Task: estimate the ωB97M-V//r2SCAN+rVV10 result for CF3COOH adsorbed on methylated amorphous SiO2 with 2.8 × 10¹⁴ Si-CH3/cm² and 1.4 × 10¹⁴ OH/cm² (SiOCH model) (1.45 nm² supercell) (remark: not checked against measurements; one patch of a glass that a learned potential made; the slab may have a lower form).
Answer: energy of molecular adsorption, with negative values meaning bound -0.79 eV